First-principles data

With DFT (r2SCAN), we obtain for ScMg2Ag [Cmcm, orthorhombic] a magnitude of the Mg quadrupole coupling constant of 3.33 MHz, a highest ν_NQR(Mg) of 0.984 MHz, an EFG tensor eigenvalue Vzz for Ag of 7.01 ×10²¹ V/m² and a (Vxx − Vyy)/Vzz at the Ag site of 0.30.

With DFT (r2SCAN), we obtain for Zr3Ir2CuGa2Al [Amm2, orthorhombic] a magnitude of the Ga quadrupole coupling constant of 21.1 MHz, a highest ν_NQR(Ga) of 11.8 MHz, an EFG tensor eigenvalue Vzz for Al of -1.74 ×10²¹ V/m², a (Vxx − Vyy)/Vzz at the Al site of 0.87, a magnitude of the Al quadrupole coupling constant of 6.15 MHz and a highest ν_NQR(Al) of 1.66 MHz.

Calculations on ScMn6Sn4Ge2 [P6/mmm] with DFT (r2SCAN) yield a magnitude of the Mn quadrupole coupling constant of 38.0 MHz, a highest ν_NQR(Mn) of 10.5 MHz, an EFG tensor eigenvalue Vzz for Ge of -11.6 ×10²¹ V/m², a (Vxx − Vyy)/Vzz at the Ge site of 0.45, a magnitude of the Ge quadrupole coupling constant of 54.9 MHz and a highest ν_NQR(Ge) of 9.01 MHz.

With DFT (r2SCAN), we obtain for La3ONSe2 [C2/m] a magnitude of the N quadrupole coupling constant of 0.639 MHz and a highest ν_NQR(N) of 0.499 MHz.